- La3WO6(BO3) (space group P63), (11-20) surface, ending in La over La and 2 O, from the bulk band edges: hybrid DFT (HSE06) CBM depth below vacuum 1.08 eV
- hexagonal Mg3MnH7 (space group P6_3/mmc), (10-10) face, outermost layer Mg2H3, subsurface 4 H, from the bulk band edges: hybrid DFT (HSE06) CBM depth below vacuum 0.91 eV
- triclinic CdC12N2H10Br2 (space group P-1), (1-11) face, outermost layer 2 H, subsurface CdC12N2H6Br2, from the bulk band edges: r²SCAN+rVV10 CBM depth below vacuum 3.95 eV
- tetragonal CuGa3As2Te2 (space group P-4m2), (001) face, outermost layer half a plane of Cu, subsurface Te, from the bulk band edges: hybrid DFT (HSE06) CBM depth below vacuum 3.86 eV
- Cs3HgBr5 (space group Pnma), (001) surface, ending in Br over Br and 2 Cs, from the bulk band edges: hybrid DFT (HSE06) CBM depth below vacuum 3.57 eV
- tetragonal double perovskite Sr2GaSbO6, (101) face, outermost layer half a plane of Ga, subsurface O, from the bulk band edges: DFT (r2SCAN) CBM depth below vacuum 2.89 eV
- tetragonal TiSn2O6 (space group P4_2/mnm), (101) face, outermost layer O, subsurface Ti, from the bulk band edges: DFT (r2SCAN) CBM depth below vacuum 5.56 eV
- orthorhombic AlSiP3 (space group Pnma), (100) face, outermost layer 3 P, subsurface Al2Si2, from the bulk band edges: DFT (r2SCAN) CBM depth below vacuum 5.03 eV
- monoclinic RbAg3Te2 (space group C2/m), (111) face, outermost layer Ag, subsurface Te, from the bulk band edges: r²SCAN+rVV10 CBM depth below vacuum 3.68 eV
- Ba2CaTe3 (space group P-3m1), (10-10) surface, ending in BaTe over CaTe, from the bulk band edges: r²SCAN+rVV10 CBM depth below vacuum 3.23 eV
- tetragonal ordered MgSn0.5Ge0.5P2 (space group I-4), (110) face, outermost layer P, subsurface MgSn, from the bulk band edges: hybrid DFT (HSE06) CBM depth below vacuum 3.49 eV
- rhombohedral BaSr2V2O8 (space group R-3m), (01-15) face, outermost layer 3 O, subsurface O, from the bulk band edges: DFT (r2SCAN) CBM depth below vacuum 2.78 eV